crystal  space group  system  theory  remark  hole mass (harmonic mean over directions) [m_e]
HfZr2TiO8  P2  +1.5% shear strain between [010] and [001]  PBEsol  doubtful  2.897